Calculated properties

We ran HISS on H interstitial in amorphous In-Hf-Zn-O (In:Hf:Zn = 3:1:2) (sample #1 (145 atoms), Fermi level at the CBM, relative to ½H2) (remark: a learned potential made the glass; not checked against measurements) and found that its formation energy of the energetically most favourable site, charge +1 is -0.48 eV, its formation energy at the energetically preferred site for net charge -1, taking only the hydride form for the -1 state is -0.44 eV and its formation energy of the charge -1 defect at its most stable site as an OH group with two electrons trapped alongside is -1.16 eV.
When interstitial H in amorphous In-W-Zn oxide (In:W:Zn = 3:1:2) (155-atom sample no. 5, Fermi level at the conduction band minimum, against ½H2) is calculated with HSE06 (relaxed in HSE06) (remark: a learned potential made the glass; not checked against measurements), the formation energy of the energetically most favourable site, charge +1 is -0.58 eV and the formation energy at the energetically preferred site for net charge -1, taking only the hydride form for the -1 state is -0.05 eV.
When oxygen vacancy in amorphous indium–gallium–zinc oxide (In:Ga:Zn atomic ratio 2:1:2) (sample #1 (161 atoms), Fermi level at the CBM, relative to ½O2) is calculated with r2SCAN (remark: a learned potential made the glass; not checked against measurements), the formation energy of the energetically most favourable site, charge +2 is 1.17 eV.
When interstitial hydrogen in amorphous indium tin oxide (In:Sn = 5:1) (sample #3 (155 atoms), Fermi level at the CBM, relative to ½H2) is calculated with HSE06 (relaxed in HSE06) (remark: a learned potential made the glass; not checked against measurements; includes a lasting rearrangement of the glass), the formation energy of the charge -1 defect at its most stable site as an OH group with two electrons trapped alongside is -0.06 eV.